* Pd2CuAl3 (P4/mmm), (101) face, 8.6 Å slab: DFT (r2SCAN) work function Φ 4.4 eV
* AgBrCl, neutral Cl-site vacancy in a sheet, 36-atom supercell: hybrid DFT (HSE06) (remark: doubtful: the run may have ended in a false, metastable or unconverged electronic or spin state) work function Φ 6.7 eV
* TaSnPtS6, atomically thin sheet: rev-vdW-DF2 (remark: doubtful) work function Φ 5.3 eV
* Mg4PdZn2 (R-3m), (0001) surface, 14.4 Å film: DFT (r2SCAN) work function Φ 3.4 eV
* Ti4Co (I4/m), (100) face, 10.5 Å slab: DFT (LDA) work function Φ 3.6 eV
* Hf4TiC5, (100)-oriented film, parent-cubic {310} orientation, thickness of about 7 Å, with replacement of the outermost carbon by silicon: HSEsol+SOC work function Φ 3.8 eV
* La2CoPtGe4 (Amm2), (010) surface, 10.7 Å film: DFT (PBEsol) work function Φ 3.8 eV
* AgZn2Ga (R3m), (11-20) face, 7.3 Å slab: DFT (PBEsol) work function Φ 4.2 eV
* Pt3Au2, (0001)-oriented film, parent-cubic {111} orientation, thickness of about 12 Å, with replacement of the outermost platinum by nickel: PBEsol+SOC work function Φ 5.0 eV
* YZrPSe (R3m), (11-20) face, 3.8 Å slab: DFT (LDA) work function Φ 4.2 eV
* FeCo4Ni7 (P-1), (001) surface, 6.0 Å film: BEEF-vdW work function Φ 5.1 eV
* IrInO4 (P2/c), (001) face, 10.6 Å slab: optB86b-vdW work function Φ 6.0 eV
* MgPtPdAl (F-43m), (110) face, 4.4 Å slab: mBEEF work function Φ 4.3 eV
* Ba2Cd (I4/mmm), (110) face, 14.8 Å slab: HISS work function Φ 2.5 eV
* Fe4ZnGa (C2/m), (010) face, 8.1 Å slab: DFT (PBEsol) work function Φ 4.7 eV
* In2Ga6Se7S, Br dopant on a Se site (site 1 of 7) in a sheet, sublattice concentration 1/14: DFT (r2SCAN) (remark: doubtful) work function Φ 3.9 eV
* Nb4SbSe8 (F-43m), (001) surface, 10.6 Å film: hybrid DFT (HSE06) work function Φ 5.0 eV
* Ag7In6 (R-3m), (10-11) surface, 14.4 Å film: DFT (PBEsol) work function Φ 4.3 eV
* Ag2CuAl4 (Imm2), (010) face, 9.6 Å slab: hybrid DFT (HSE06) (remark: doubtful: the cell's symmetry or starting geometry may have kept it from a lower structure) work function Φ 4.3 eV
* In2Sb2Se3Te3 (C2/m), atomically thin sheet, 1-layer: r2SCAN+D4+SOC (remark: doubtful) work function Φ 5.4 eV
* HfPd3, (0001)-oriented film, approx. thickness 12 Å, Ag instead of the outermost Pd: DFT (r2SCAN) work function Φ 4.8 eV
* HfZrMo (I4mm), (100) face, 6.7 Å slab: DFT (r2SCAN) (remark: doubtful: the cells may differ in a second way, such as a distortion that only some of them made, so their differences needn't come from the stated change) work function Φ 3.4 eV
* Sr4RhAg, (010)-oriented film, roughly 14 angstroms thick, using the ordered phase's crystallographic axes, outermost strontium atoms replaced by lanthanum: DFT (PBEsol) work function Φ 2.9 eV
* CaAg2GaS4 (I-42m), (100) face, 10.2 Å slab: DFT (r2SCAN) work function Φ 6.4 eV